{"compound": "aqueous [ReO2(C6H6O7)(OH)(H2O)]", "system": "octahedral, singlet, ligand bound by 1 alcohol O and 1 carboxyl O, protonated at carboxyl O ×2; ligand, in any protonation state: citrate", "method": "B3LYP-D4/C-PCM with 12 explicit outer waters", "remark": "a species may have a lower form", "mean bond length from Re to the ligand's alcohol O [Å]": 1.926, "mean bond length from Re to the ligand's carboxyl O [Å]": 2.151, "mean bond length from Re to oxo [Å]": 1.708, "mean bond length from Re to hydroxide [Å]": 1.836, "mean bond length from Re to water [Å]": 2.222, "number of hydrogen bonds donated to the outer waters": 4}